Calculated properties

* HfZrO4 (space group Pc), Ga on Hf's site next to N on O's site, polar orthorhombic phase, Hf and Zr in alternate (001) planes, charge +3, spin 1/2, on the O site with 1 Hf and 2 Zr at a mean 2.11 Å, about C1 symmetry, nucleus: O with 2 Zr at 2.05 to 2.17 Å and 1 Hf at 2.12 Å, 3.92 Å from the atom with the most spin: DD-PBE0 on HSE06 geometries Fermi contact hyperfine coupling a_iso of ¹⁷O -1.75 MHz, electron–nuclear dipolar coupling constant T for ¹⁷O (A∥ = A_iso + 2T) -1.02 MHz, ¹⁷O quadrupolar coupling constant CQ 2.09 MHz, Voronoi atomic spin population ρ 0.005 electrons